Q: What does RPBE give for diffusion of the Ti self-interstitial along the coincidence interface of C54 TiSi2(001) with Ru(0001) (matched at 1:3 surface cells, rotated by 29.9°, Ru strained by 2% and 1.4%, with a the shortest axis and c the longest) (remark: the same calculation in r2SCAN missed its lab check; an idealized interface; metastable, as the host can rebuild around the defect; the defect's lowest form includes an antisite, and might come apart; a path might leave an antisite behind)?
A: The migration barrier in the easiest direction minus the bulk's, plus the segregation energy is 0.48 eV.

Task: estimate the HSE06 on r2SCAN+rVV10 geometries result for the NbOI₂-type phase of monolayer NbOI₂ (at +4% strain along the halogen-bridged axis with the other axis held, uniform polarization reversal at fixed lattice) (remark: not checked against measurements; not at this method's own saddle).
Answer: polarisation switching barrier 27.37 meV per 8-atom cell

Q: What does PBEsol ΔSCF on HSE06 geometries give for a Si atom (bonded to 1 H at 1.47 Å, 2 O at 1.64 to 1.68 Å and 1 N at 1.76 Å; bonded to the added H; 1.7 Å into the amorphous Si4O5N2 from the interface) at an O vacancy with added H (charge 0; spin moment 1 μB; 0.3 Å into the amorphous Si4O5N2 from the interface) in a stack of Si₄O₅N₂ on (001) silicon (remark: atoms' shifts narrowly missed their lab check; one small model of the interface; the frozen core made Si's shifts 12% too large in test molecules; includes this model's interface dipole)?
A: The initial-state part of ΔEB(Si 2p) w.r.t. the mean EB of interior sites in the Si with the defect absent is 1.62 eV and the Si 2p final-state shift, referenced to the mean peak position in the interior of the pristine Si is 1.39 eV.

Q: What does harmonic transition-state theory on rev-vdW-DF2 give for Ta(CH₃O)₂(NH₂)* isomerization to Ta(CH₃OH)(CH₃O)(NH)* on ε-TaN(101̄1) (N termination) (remark: this method missed its lab check on barriers)?
A: The lg(k_fwd/s⁻¹) at 200 °C is -0.3, the lg(k_fwd/s⁻¹) at 300 °C is 2.0, the lg(k_fwd/s⁻¹) at 400 °C is 3.6 and the 300 °C reverse rate constant, log10(k/s⁻¹) is 8.7.